Calculated properties

At the PBEsol level, the (010) IrCo5 surface (#65) (15.8 Å thick) shows an average nearest-neighbor distance of 2.457 Å, a film thickness t from the outermost nuclear positions of 14.03 Å and a minimum interatomic distance of 2.421 Å.
According to LDA, the (110) RuCuAl2 surface (#123) (10.7 Å thick) (remark: doubtful) has a D(EF) of 0.355 states/eV per atom.
At the PBE level, the (110) L10 MnGa surface (11.5 Å thick) shows a net magnetization of 1.38 μB per atom.
According to PBEsol, the (010) surface of Ge5SSe2Te2 (Cm) (6.0 Å film) (remark: doubtful: the cell's symmetry or starting geometry may have kept it from a lower structure) has a conduction band minimum below the vacuum level of 4.45 eV.
At the PET-OMat-S (machine-learned potential) level, a neutral Cu vacancy (site 2 of 2) in Cu6ZnGe (P-6m2) (24-atom cell, from the pure elements) shows an energy of formation of 0.58 eV.
At the optB88-vdW level, the (0001) surface of Pt2Si3 (P63/mmc) (12.1 Å film) shows an E_vac − EF of 4.51 eV.
At the PBE level, a thin (100)-oriented layer of LaCoSi (~8 Å thick, indexed on the ordered crystal's axes, outermost Si replaced by Ga) shows a density of states within about 0.2 eV of the Fermi energy of 0.946 states/eV per atom.
At the PBE level, a substitutional cesium impurity at the rubidium site (Cs_Rb) (site 2 of 3) in Rb3CuO2 (#14) (substituted fraction x = 1/12) shows a computed widest band gap in the vicinity of the Fermi level of 1.744 eV and a computed ε(lowest unoccupied) − ε(highest occupied) of 1.744 eV.